Simulation summary

formula  space group  system  method  remark  result
C3 Ca3 Te1  P-6m2, no. 187  -  DD-RSH-CAM  -  median photon energy of the optical transitions 6.085 eV
monoclinic AlNbO4  -  substitutional lanthanum impurity at the niobium site (La_{Nb}), 1/6 substitution  DFT-HSE06  -  theoretical maximum gap around the Fermi energy 4.788 eV; theoretical E_LUMO − E_HOMO 4.788 eV
Ba2 Hg1 S3  Pnma, no. 62  substitutional phosphorus impurity at the sulfur site (P_{S}) (site 3 of 3), 8.33% P-doped  DFT-HSE06  doubtful  theoretical maximum gap around the Fermi energy 1.003 eV
CmCl3  P63/m  (10-10) surface, 12.7 Å film  DFT-r2SCAN  -  total magnetic moment per atom 1.75 Bohr magnetons per atom
Al5 W1  P6_322, no. 182  substitutional rhenium impurity at the aluminum site (Re_{Al}) (site 3 of 3), 1/30 substitution  DFT-r2SCAN  -  electronic density of states near the Fermi level (within about 0.4 eV) 0.262 states/eV per atom
Ag1 Pd2 Sn1 (110) surface  Fm-3m, no. 225  4.5 Å thick layer  HSE12  -  theoretical E_gap 0.00 eV
Cl3 Fr1 Tl1  R-3, no. 148  -  DFT-HSE06  doubtful  theoretical maximum gap around the Fermi energy 2.161 eV
Ge1 In1 O3 (10-10) surface  P-31m, no. 162  18.5 Å thick layer  DFT (LDA)  doubtful: it includes the strain energy of another functional's geometry  surface energy per unit area 1.29 J/m2
Y3RhNi  P21/m  -  DFT-PBEsol  without LO-TO splitting  highest optical phonon frequency at Γ 231 1/cm
Au3 Ge1 Sc4  R-3m, no. 166  neutral gold-site vacancy (V_{Au}) (next to 6 Au and 8 Sc), pure-element reservoirs, 32-atom supercell  DFT-PBEsol  -  formation energy E_f 2.18 eV
Cu2 Hg1 S1 Sn1 Te3  Cm, no. 8  substitutional indium impurity at the mercury site (In_{Hg}), 1/4 substitution  DFT-PBEsol  -  substitutional energy -0.09 eV
Al2 As5 Ga2 In3 P2  Cm, no. 8  -  MACE-MPA-0 (machine-learned potential)  -  formation energy from the elements -0.34 eV atom⁻¹